When Tl2SrBr4 (C2/m) is calculated with r2SCAN+rVV10, the electron effective mass mn* (density of states) is 1.3 mₑ, the 300 K effective density of conduction-band states NC is 3.9e+19 per cm³, the gap to the next-higher conduction band is 0.34 eV, the effective hole mass is 1.8 mₑ, the hole DOS mass mdh is 4.6 mₑ and the 300 K effective density of valence-band states NV is 2.4e+20 per cm³.
When Rb2GeS3 (C2/m) is calculated with r2SCAN+rVV10, the electron effective mass mn* (density of states) is 1.3 mₑ, the 300 K effective density of conduction-band states NC is 3.5e+19 per cm³, the gap to the next-higher conduction band is 0.74 eV, the effective hole mass is 3.1 mₑ, the hole DOS mass mdh is 3.0 mₑ and the 300 K effective density of valence-band states NV is 1.3e+20 per cm³.
We ran r2SCAN+U on NiPdNpO6 (P-31c) and found that its electron effective mass mn* (density of states) is 6.6 mₑ, its 300 K effective density of conduction-band states NC is 4.3e+20 per cm³, its gap to the next-higher conduction band in the same spin channel is 0.00 eV, its absolute energy difference between the majority- and minority-spin conduction band edges is 0.06 eV, its effective hole mass is 10 mₑ and its hole DOS mass mdh is 9.4 mₑ.
When AlSeCl7 (P1) is calculated with r2SCAN+rVV10, the electron effective mass mn* (density of states) is 12 mₑ, the 300 K effective density of conduction-band states NC is 1.1e+21 per cm³, the gap to the next-higher conduction band is 0.02 eV, the effective hole mass is 33 mₑ, the hole DOS mass mdh is 20 mₑ and the 300 K effective density of valence-band states NV is 2.3e+21 per cm³.
When Ag2CmO4 (C2/c) is calculated with r²SCAN, the electron effective mass mn* (density of states) is 0.83 mₑ, the 300 K effective density of conduction-band states NC is 1.9e+19 per cm³, the gap to the next-higher conduction band in the same spin channel is 0.54 eV, the absolute energy difference between the majority- and minority-spin conduction band edges is 0.19 eV, the effective hole mass is 3.5 mₑ and the hole DOS mass mdh is 4.8 mₑ.
When Na9CeSi4S12 (C2) is calculated with r²SCAN, the electron effective mass mn* (density of states) is 28 mₑ, the 300 K effective density of conduction-band states NC is 3.8e+21 per cm³, the gap to the next-higher conduction band in the same spin channel is 0.00 eV, the hole DOS mass mdh is 17 mₑ, the 300 K effective density of valence-band states NV is 1.7e+21 per cm³ and the E(VB) − E(VB−1) in the spin channel of the valence-band maximum is 0.90 eV.
We ran r2SCAN+rVV10 on C10H10Br2HgN6O2 (P-1) and found that its electron effective mass mn* (density of states) is 8.8 mₑ, its 300 K effective density of conduction-band states NC is 6.6e+20 per cm³, its gap to the next-higher conduction band is 0.01 eV, its effective hole mass is 1.0 mₑ, its hole DOS mass mdh is 2.1 mₑ and its 300 K effective density of valence-band states NV is 7.6e+19 per cm³.
We ran r2SCAN+U on Fe2Ti3Nb(PO4)6 (P1) and found that its electron effective mass mn* (density of states) is 18 mₑ, its 300 K effective density of conduction-band states NC is 2e+21 per cm³, its gap to the next-higher conduction band in the same spin channel is 0.27 eV, its hole DOS mass mdh is 11 mₑ, its 300 K effective density of valence-band states NV is 9.7e+20 per cm³ and its E(VB) − E(VB−1) in the spin channel of the valence-band maximum is 0.15 eV.
When Sr3ScIrO6 (R-3c) is calculated with r²SCAN, the electron effective mass mn* (density of states) is 3.6 mₑ, the 300 K effective density of conduction-band states NC is 1.7e+20 per cm³, the gap to the next-higher conduction band is 0.22 eV, the effective hole mass is 2.2 mₑ, the hole DOS mass mdh is 2.5 mₑ and the 300 K effective density of valence-band states NV is 1e+20 per cm³.
We ran r²SCAN on Li2MgPuS4 (P2/m) and found that its electron effective mass mn* (density of states) is 17 mₑ, its 300 K effective density of conduction-band states NC is 1.8e+21 per cm³, its gap to the next-higher conduction band in the same spin channel is 0.00 eV, its effective hole mass is 4.5 mₑ, its hole DOS mass mdh is 5.6 mₑ and its 300 K effective density of valence-band states NV is 3.3e+20 per cm³.
When Er2CF2 (P-3m1) is calculated with r²SCAN, the electron effective mass mn* (density of states) is 1.3 mₑ, the 300 K effective density of conduction-band states NC is 3.9e+19 per cm³, the gap to the next-higher conduction band is 3.11 eV, the effective hole mass is 2.3 mₑ, the hole DOS mass mdh is 7.9 mₑ and the 300 K effective density of valence-band states NV is 5.5e+20 per cm³.
When ScOF (scandium oxyfluoride) (P21/c) is calculated with r²SCAN, the electron effective mass mn* (density of states) is 13 mₑ, the 300 K effective density of conduction-band states NC is 1.1e+21 per cm³, the gap to the next-higher conduction band is 0.00 eV, the effective hole mass is 3.1 mₑ, the hole DOS mass mdh is 10 mₑ and the 300 K effective density of valence-band states NV is 8.4e+20 per cm³.
We ran r²SCAN on Ca2(SO3)(SO4) (P-1) and found that its electron effective mass mn* (density of states) is 3.1 mₑ, its 300 K effective density of conduction-band states NC is 1.4e+20 per cm³, its gap to the next-higher conduction band is 0.16 eV, its effective hole mass is 6.2 mₑ, its hole DOS mass mdh is 6.4 mₑ and its 300 K effective density of valence-band states NV is 4.1e+20 per cm³.
When Na2NdPmTe4 (P2/m) is calculated with r2SCAN+rVV10, the electron effective mass mn* (density of states) is 1.1 mₑ, the 300 K effective density of conduction-band states NC is 2.8e+19 per cm³, the gap to the next-higher conduction band is 0.00 eV, the effective hole mass is 0.65 mₑ, the hole DOS mass mdh is 1.2 mₑ and the 300 K effective density of valence-band states NV is 3.2e+19 per cm³.
We ran r²SCAN on Ba3SeO6 (R-3) and found that its electron effective mass mn* (density of states) is 1.3 mₑ, its 300 K effective density of conduction-band states NC is 3.7e+19 per cm³, its gap to the next-higher conduction band is 2.19 eV, its effective hole mass is 6.5 mₑ, its hole DOS mass mdh is 20 mₑ and its 300 K effective density of valence-band states NV is 2.2e+21 per cm³.
When SrIn2SnO6 (R-3) is calculated with r²SCAN, the electron effective mass mn* (density of states) is 0.35 mₑ, the 300 K effective density of conduction-band states NC is 5.2e+18 per cm³, the gap to the next-higher conduction band is 3.31 eV, the effective hole mass is 4.2 mₑ, the hole DOS mass mdh is 20 mₑ and the 300 K effective density of valence-band states NV is 2.2e+21 per cm³.
When Cs2ThUS6 (Fm-3m) is calculated with r2SCAN+rVV10, the electron effective mass mn* (density of states) is 34 mₑ, the 300 K effective density of conduction-band states NC is 5e+21 per cm³, the gap to the next-higher conduction band is 0.13 eV, the effective hole mass is 0.74 mₑ, the hole DOS mass mdh is 3.6 mₑ and the 300 K effective density of valence-band states NV is 1.7e+20 per cm³.
We ran r2SCAN+rVV10 on C16H11BrCl2O2 (P-1) and found that its electron effective mass mn* (density of states) is 5.1 mₑ, its 300 K effective density of conduction-band states NC is 2.9e+20 per cm³, its gap to the next-higher conduction band is 0.18 eV, its effective hole mass is 15 mₑ, its hole DOS mass mdh is 7.4 mₑ and its 300 K effective density of valence-band states NV is 5.1e+20 per cm³.
When Rb2PdMoS4 (Fddd) is calculated with r2SCAN+rVV10, the electron effective mass mn* (density of states) is 2.6 mₑ, the 300 K effective density of conduction-band states NC is 1e+20 per cm³, the gap to the next-higher conduction band is 0.00 eV, the effective hole mass is 1.7 mₑ, the hole DOS mass mdh is 2.5 mₑ and the 300 K effective density of valence-band states NV is 9.9e+19 per cm³.
When Hg2BrF2 (P-1) is calculated with r2SCAN+rVV10, the electron effective mass mn* (density of states) is 1.4 mₑ, the 300 K effective density of conduction-band states NC is 4.2e+19 per cm³, the gap to the next-higher conduction band is 1.36 eV, the effective hole mass is 1.7 mₑ, the hole DOS mass mdh is 3.7 mₑ and the 300 K effective density of valence-band states NV is 1.8e+20 per cm³.
When FrRuCl6 (R-3m) is calculated with r2SCAN+rVV10, the electron effective mass mn* (density of states) is 2.8 mₑ, the 300 K effective density of conduction-band states NC is 1.2e+20 per cm³, the gap to the next-higher conduction band in the same spin channel is 0.12 eV, the effective hole mass is 2.4 mₑ, the hole DOS mass mdh is 3.4 mₑ and the 300 K effective density of valence-band states NV is 1.5e+20 per cm³.
We ran r²SCAN on YAg2GaS4 (P1) and found that its electron effective mass mn* (density of states) is 0.32 mₑ, its 300 K effective density of conduction-band states NC is 4.6e+18 per cm³, its gap to the next-higher conduction band is 0.86 eV, its effective hole mass is 1.3 mₑ, its hole DOS mass mdh is 1.5 mₑ and its 300 K effective density of valence-band states NV is 4.7e+19 per cm³.
We ran r2SCAN+U+rVV10 on MnGeO2Br (P21/m) and found that its electron effective mass mn* (density of states) is 6.8 mₑ, its 300 K effective density of conduction-band states NC is 4.4e+20 per cm³, its gap to the next-higher conduction band in the same spin channel is 0.00 eV, its effective hole mass is 4.9 mₑ, its hole DOS mass mdh is 9.0 mₑ and its 300 K effective density of valence-band states NV is 6.8e+20 per cm³.
We ran r2SCAN+rVV10 on C13H9NO3 (P-1) and found that its electron effective mass mn* (density of states) is 9.8 mₑ, its 300 K effective density of conduction-band states NC is 7.7e+20 per cm³, its gap to the next-higher conduction band is 0.21 eV, its effective hole mass is 11 mₑ, its hole DOS mass mdh is 12 mₑ and its 300 K effective density of valence-band states NV is 1.1e+21 per cm³.